Simulation summary

## NbPt₂Al₃ (Pmc2₁, #26)
PBE results
lattice constant a: 4.161 Å
lattice constant b: 8.297 Å
lattice constant c: 5.453 Å

## NbWSe₂Te₂ (P-6m2, #187), Ta-for-W substitution (TaW), 1 in 4
PBE+D3(BJ) results
lattice constant a: 3.467 Å
lattice constant c: 13.01 Å
mean distance from the doped site to its 6 nearest neighbours: 2.773 Å
change in volume per atom: 1.053 %

## Ga₃Nb₃N₈ (Pm, #6), Ge-for-Ga substitution (GeGa) (site 2 of 3), 1 in 6
PBE results
lattice constant a: 8.270 Å
lattice constant b: 3.312 Å
lattice constant c: 8.222 Å
mean distance from the doped site to its 4 nearest neighbours: 1.896 Å
change in volume per atom: -0.151 %

## ordered W₀.₆Mo₀.₄ (Fmmm, #69)
r2SCAN results
lattice constant a: 3.160 Å
lattice constant b: 4.485 Å
lattice constant c: 22.31 Å
density: 15.62 g/cm³
mean distance to the nearest neighbour: 2.731 Å
shortest distance between two atoms: 2.727 Å

## MgCr2O4 (I41/amd), Sb substituting for Mg, 1 in 4
PBEsol results
lattice constant a: 5.998 Å
lattice constant c: 8.277 Å
mean distance from the doped site to its 4 nearest neighbours: 2.122 Å
change in volume per atom: 4.508 %

## Hf₃Zr₂S₅Te₅ (P3m1, #156), Sc-for-Zr substitution (ScZr) (site 1 of 2), 25% Sc
r2SCAN+D3(BJ) results
lattice constant a: 3.774 Å
lattice constant c: 31.98 Å
mean distance from the doped site to its 3 nearest neighbours: 2.490 Å
change in volume per atom: -0.401 %

## PtAgCu3 (R3m)
PBE results
lattice constant a: 2.735 Å
lattice constant c: 32.52 Å
density: 11.68 g/cm³
mean distance to the nearest neighbour: 2.602 Å
shortest distance between two atoms: 2.535 Å

## NbMn (Cmmm)
PBE results
lattice constant a: 3.152 Å
lattice constant b: 4.494 Å
lattice constant c: 4.110 Å
density: 8.434 g/cm³
mean distance to the nearest neighbour: 2.590 Å
shortest distance between two atoms: 2.590 Å

## AlB3N2P2 (Imm2)
r2SCAN results
lattice constant a: 2.995 Å
lattice constant b: 14.68 Å
lattice constant c: 5.019 Å
density: 2.249 g/cm³
mean distance to the nearest neighbour: 1.703 Å
mean distance from P to its 3 nearest neighbours: 1.826 Å

## η2-AlCu (C2/m, #12), Ga-for-Al substitution (GaAl) (next to 3 Al and 8 Cu), 6.67% Ga
LDA results
lattice constant a: 11.86 Å
lattice constant b: 4.020 Å
lattice constant c: 6.786 Å
mean distance from the doped site to its 11 nearest neighbours: 2.643 Å
change in volume per atom: -0.034 %

## ordered Ge₀.₅Si₂.₅N₄ (Pm, #6), S-for-N substitution (SN) (site 1 of 8), 1 in 16
PBE results
lattice constant a: 7.777 Å
lattice constant b: 2.949 Å
lattice constant c: 7.850 Å
mean distance from the doped site to its 3 nearest neighbours: 2.319 Å
change in volume per atom: 2.882 %

## BaCaZr₂O₆ (I-42m, #121)
r2SCAN results
lattice constant a: 5.773 Å
lattice constant c: 8.393 Å
density: 5.412 g/cm³
mean distance to the nearest neighbour: 2.205 Å
mean distance from Zr to its 6 nearest neighbours: 2.102 Å